DFT results

Formula, System, Functional, Remark, Activation barrier from the adsorbed reactant [eV]
the reaction Mo((CH3)3CN)2(N(CH3)2)2* → Mo(CH3C(CH2)(CH3)N)((CH3)3CN)(N(CH3)2)2* + H* on Mo(110) precovered with 1.1 (CH3)3CN per nm², 1.75 nm² cell, RPBE//rev-vdW-DF2, "an adsorbed state may be short-lived; the reactant is unbound in this method, so this means little", 0.96
elementary step SiHF₂* + * → SiF₂* + H* on Ru(0001), -, RPBE//rev-vdW-DF2, -, 0.03